Computed values

## Mg3MnCl8 (R-3m)
r2SCAN+U+rVV10 shifted to the HSE06 gap results
refractive index at long wavelengths: 1.73
electronic permittivity: 2.98
refractive index at 589 nm: 1.75
birefringence at long wavelengths: 0.030
birefringence at 589 nm: 0.032
Abbe number: 51

## ZrH2S (R3m)
r2SCAN shifted to the HSE06 gap results
refractive index at long wavelengths: 3.78
electronic permittivity: 14.3
refractive index at 589 nm: 3.01
birefringence at long wavelengths: 1.006
birefringence at 589 nm: 0.668
onset of direct absorption at 1 per μm: 0.96 eV

## Re4Ge7 (P-4c2)
r2SCAN shifted to the HSE06 gap results
refractive index at long wavelengths: 4.59
electronic permittivity: 21.1
refractive index at 589 nm: 5.74
birefringence at long wavelengths: 0.314
birefringence at 589 nm: 0.948
onset of direct absorption at 1 per μm: 1.61 eV

## Mn5O8 (C2/m)
r2SCAN+U shifted to the HSE06 gap results
refractive index at long wavelengths: 2.47
electronic permittivity: 6.08
refractive index at 589 nm: 2.69
birefringence at long wavelengths: 0.173
birefringence at 589 nm: 0.298
onset of direct absorption at 1 per μm: 2.48 eV

## LaTiF7 (P21/c)
r2SCAN shifted to the HSE06 gap results
refractive index at long wavelengths: 1.54
electronic permittivity: 2.39
refractive index at 589 nm: 1.56
birefringence at long wavelengths: 0.014
birefringence at 589 nm: 0.015
Abbe number: 53

## cubic perovskite SrSnO3
r2SCAN shifted to the HSE06 gap results
refractive index at long wavelengths: 1.89
electronic permittivity: 3.59
refractive index at 589 nm: 1.93
Abbe number: 36
onset of direct absorption at 1 per μm: 3.99 eV
calculated onset above band gap: 0.84 eV

## Cs2MoS4 (Pnma)
r2SCAN+rVV10 shifted to the HSE06 gap results
refractive index at long wavelengths: 2.25
electronic permittivity: 5.07
refractive index at 589 nm: 2.51
birefringence at long wavelengths: 0.018
birefringence at 589 nm: 0.040
onset of direct absorption at 1 per μm: 2.63 eV

## WO2 (Fm-3m)
r2SCAN+U shifted to the HSE06 gap results
refractive index at long wavelengths: 2.44
electronic permittivity: 5.98
refractive index at 589 nm: 2.52
onset of direct absorption at 1 per μm: 3.83 eV
calculated onset above band gap: 1.54 eV
onset of direct absorption at 10 per μm: 4.09 eV

## RbSr2IO6 (R-3)
r2SCAN shifted to the HSE06 gap results
refractive index at long wavelengths: 1.74
electronic permittivity: 3.03
refractive index at 589 nm: 1.76
birefringence at long wavelengths: 0.001
birefringence at 589 nm: 0.002
Abbe number: 49

## RbYTiS4 (P2_1/m)
r2SCAN+rVV10 shifted to the HSE06 gap results
refractive index at long wavelengths: 2.27
electronic permittivity: 5.17
refractive index at 589 nm: 2.43
birefringence at long wavelengths: 0.124
birefringence at 589 nm: 0.165
Abbe number: 10

## CuVO3 (Cm)
r2SCAN shifted to the HSE06 gap results
refractive index at long wavelengths: 2.55
electronic permittivity: 6.48
refractive index at 589 nm: 3.60
birefringence at long wavelengths: 0.512
birefringence at 589 nm: 1.193
onset of direct absorption at 1 per μm: 2.15 eV

## LiFeInF6 (P4_2nm)
r2SCAN+U shifted to the HSE06 gap results
refractive index at long wavelengths: 1.51
electronic permittivity: 2.27
refractive index at 589 nm: 1.52
birefringence at long wavelengths: 0.024
birefringence at 589 nm: 0.027
Abbe number: 57

## LiAuIn2Te4 (I-42m)
r2SCAN+rVV10 shifted to the HSE06 gap results
refractive index at long wavelengths: 2.98
electronic permittivity: 8.88
refractive index at 589 nm: 3.51
birefringence at long wavelengths: 0.114
birefringence at 589 nm: 0.134
onset of direct absorption at 1 per μm: 1.08 eV

## Be2MnCl6 (C2/c)
r2SCAN+U shifted to the HSE06 gap results
refractive index at long wavelengths: 1.68
electronic permittivity: 2.84
refractive index at 589 nm: 1.70
birefringence at long wavelengths: 0.010
birefringence at 589 nm: 0.011
Abbe number: 49

## BiTeCl (P3m1)
r2SCAN+rVV10 shifted to the HSE06 gap results
refractive index at long wavelengths: 3.00
electronic permittivity: 9.02
refractive index at 589 nm: 3.54
birefringence at long wavelengths: 0.337
birefringence at 589 nm: 0.580
onset of direct absorption at 1 per μm: 2.16 eV

## CdPa2O6 (Immm)
r2SCAN shifted to the HSE06 gap results
refractive index at long wavelengths: 2.23
electronic permittivity: 4.96
refractive index at 589 nm: 2.29
birefringence at long wavelengths: 0.052
birefringence at 589 nm: 0.058
Abbe number: 26

## Y3Ag3Bi4 (I-43d)
r2SCAN shifted to the HSE06 gap + SOC results
refractive index at long wavelengths: 5.12
electronic permittivity: 26.2
refractive index at 589 nm: 4.44
onset of direct absorption at 1 per μm: 0.87 eV
calculated onset above band gap: 0.23 eV
onset of direct absorption at 10 per μm: 1.08 eV

## Rb2Ag2SnTe4 (Fmm2)
r2SCAN+rVV10 shifted to the HSE06 gap results
refractive index at long wavelengths: 2.78
electronic permittivity: 7.75
refractive index at 589 nm: 3.76
birefringence at long wavelengths: 0.409
birefringence at 589 nm: 1.460
onset of direct absorption at 1 per μm: 1.67 eV

## BaMoF7 (P2_1/m)
r2SCAN+U shifted to the HSE06 gap results
refractive index at long wavelengths: 1.66
electronic permittivity: 2.77
refractive index at 589 nm: 1.70
birefringence at long wavelengths: 0.021
birefringence at 589 nm: 0.036
onset of direct absorption at 1 per μm: 4.66 eV

## InI2Br (P1)
r2SCAN shifted to the HSE06 gap + SOC results
refractive index at long wavelengths: 2.21
electronic permittivity: 4.91
refractive index at 589 nm: 2.38
birefringence at long wavelengths: 0.065
birefringence at 589 nm: 0.083
onset of direct absorption at 1 per μm: 2.63 eV

## LiSrSb (Pnma)
r2SCAN+rVV10 shifted to the HSE06 gap results
refractive index at long wavelengths: 2.94
electronic permittivity: 8.63
refractive index at 589 nm: 3.62
birefringence at long wavelengths: 0.040
birefringence at 589 nm: 0.051
onset of direct absorption at 1 per μm: 1.75 eV

## C16H6Cl2N4 (P2_1/c)
r2SCAN+rVV10 shifted to the HSE06 gap results
refractive index at long wavelengths: 2.25
electronic permittivity: 5.06
refractive index at 589 nm: 2.95
birefringence at long wavelengths: 0.937
birefringence at 589 nm: 1.820
onset of direct absorption at 1 per μm: 2.30 eV

## MgIBr (C2/m)
r2SCAN+rVV10 shifted to the HSE06 gap results
refractive index at long wavelengths: 1.96
electronic permittivity: 3.84
refractive index at 589 nm: 2.01
birefringence at long wavelengths: 0.032
birefringence at 589 nm: 0.037
Abbe number: 28

## ScI2Br (Immm)
r2SCAN+rVV10 shifted to the HSE06 gap results
refractive index at long wavelengths: 2.21
electronic permittivity: 4.90
refractive index at 589 nm: 2.38
birefringence at long wavelengths: 0.137
birefringence at 589 nm: 0.196
onset of direct absorption at 1 per μm: 2.96 eV

## CsV2SbO8 (P-3)
r2SCAN shifted to the HSE06 gap results
refractive index at long wavelengths: 1.84
electronic permittivity: 3.37
refractive index at 589 nm: 1.88
birefringence at long wavelengths: 0.086
birefringence at 589 nm: 0.092
Abbe number: 27

## CoInCl6 (C2)
r2SCAN+U+rVV10 shifted to the HSE06 gap results
refractive index at long wavelengths: 1.98
electronic permittivity: 3.93
refractive index at 589 nm: 2.06
birefringence at long wavelengths: 0.056
birefringence at 589 nm: 0.064
Abbe number: 16

## C18H12CuKN2O2 (P-1)
r2SCAN+rVV10 shifted to the HSE06 gap results
refractive index at long wavelengths: 1.98
electronic permittivity: 3.92
refractive index at 589 nm: 2.25
birefringence at long wavelengths: 0.394
birefringence at 589 nm: 0.824
onset of direct absorption at 1 per μm: 2.33 eV

## RbLiPm2Se4 (Cmcm)
r2SCAN+rVV10 shifted to the HSE06 gap results
refractive index at long wavelengths: 2.38
electronic permittivity: 5.68
refractive index at 589 nm: 2.57
birefringence at long wavelengths: 0.062
birefringence at 589 nm: 0.101
onset of direct absorption at 1 per μm: 2.64 eV

## NaLaCr2O8 (I-4m2)
r2SCAN shifted to the HSE06 gap results
refractive index at long wavelengths: 2.05
electronic permittivity: 4.18
refractive index at 589 nm: 2.13
birefringence at long wavelengths: 0.121
birefringence at 589 nm: 0.132
Abbe number: 17

## Na2LiCrH6 (Fm-3m)
r2SCAN shifted to the HSE06 gap results
refractive index at long wavelengths: 1.80
electronic permittivity: 3.22
refractive index at 589 nm: 1.84
Abbe number: 27
onset of direct absorption at 1 per μm: 5.24 eV
calculated onset above band gap: 0.36 eV

## C18H16 (P21/c)
r2SCAN+rVV10 shifted to the HSE06 gap results
refractive index at long wavelengths: 1.81
electronic permittivity: 3.26
refractive index at 589 nm: 1.85
birefringence at long wavelengths: 0.147
birefringence at 589 nm: 0.163
Abbe number: 25

## La3AgGeTe7 (P6_3)
r2SCAN+rVV10 shifted to the HSE06 gap results
refractive index at long wavelengths: 3.21
electronic permittivity: 10.3
refractive index at 589 nm: 3.77
birefringence at long wavelengths: 0.023
birefringence at 589 nm: 0.053
onset of direct absorption at 1 per μm: 1.59 eV